Computed values

Crystal  Symmetry  Case  Method  Remark  Result
bare Cu(110)  -  full inhibitor layer of (dimethylamino)trimethylsilane (bound by SiMe3(NMe2) → SiC5H14N* + ½ H2), 1.08 nm² cell, 1.9 molecules per nm²  r²SCAN+rVV10  -  surface work function 3.14 eV
IrSi  Pnma  freestanding (101) thin film (t = 0.42 nm), 6 atomic layers, both faces Ir-terminated and cut 0.21 Å above the next Si layer  PBEsol on rescaled r²SCAN geometries  this method missed its lab check on elements' work functions; partly reconstructed from the ideal cut  WF 5.10 eV
Rh  Fm-3m  freestanding (111) thin film (t = 2.2 nm), 10 atomic layers  PBEsol on rescaled r²SCAN geometries  this method missed its lab check on elements' work functions  WF 5.27 eV
RhAl  Pm-3m  freestanding 1.16-nm-diameter nanowire oriented along the [100] direction, 24 atoms per repeat, as Al12Rh12  RPBE on rescaled r²SCAN geometries  this method missed its lab check on elements' work functions  WF 4.26 eV